Calculated properties

## θ-Al$_2$O$_3$ in C2/m, aluminum–oxygen divacancy, charge +1, spin 1, on the Al site with 4 O at a mean 1.77 Å and the O site with 3 Al at a mean 1.83 Å, about C1 symmetry, nucleus: Al with 6 O at 1.85 to 1.99 Å, 1.89 Å from the atom with the most spin, mean of 2 alike
DD-PBE0 on HSE06 geometries results
aluminum-27 nuclear quadrupole coupling eQV_zz/h: 3.47 MHz
Voronoi spin population of the atom: -0.005 electrons